First-principles data

When the recoil ejection of O from the surface of initially bare TiN(100), then modified (N replaced by O: 5.6 per nm²) (kick along the outward normal to the O atom, which has 5 O-Ti bonds to the surface and lies 0.16 Å below the highest atom, 0.71 nm² cell at 0 K) is calculated with r²SCAN molecular dynamics (remark: not checked against measurements; from the kinematics of one elastic head-on hit from behind, so not a sputtering threshold), the minimum He ion energy to give the threshold recoil is 14.2 eV, the minimum Ne ion energy to give the threshold recoil is 9.21 eV, the minimum Ar ion energy to give the threshold recoil is 11.1 eV, the minimum Kr ion energy to give the threshold recoil is 16.9 eV, the minimum Xe ion energy to give the threshold recoil is 23.5 eV and the minimum electron energy to give the threshold recoil is 62.4 keV.